Computed values

Task: estimate the vdW-DF-cx result for MgAuCl$_3$ (space group R$\bar{3}$).
Answer: calculated E$_{gap}$ 2.58 eV

Task: estimate the DD-RSH-CAM result for BeCdSiO$_4$ (space group I$\bar{4}$) (cell parameters taken from BeCdGeO$_4$).
Answer: calculated E$_{gap}$ 6.26 eV

Task: estimate the GLLB-SC result for Al$_2$TeS$_4$ (space group C2/m) (under +1.5% shear between [010] and [100]).
Answer: calculated E$_{gap}$ 2.75 eV

Q: What does PBEsol+DMFT give for YReFe4 (space group F-43m)?
A: The calculated E$_{gap}$ is 0.00 eV.